Simulation summary

crystal; space group; system; theory; remark; density of states within about 0.2 eV of the Fermi level [states/eV per atom]
Sn4Ge3; #12; (001) surface, 6.2 Å thin film; DFT (r2SCAN); doubtful; 0.285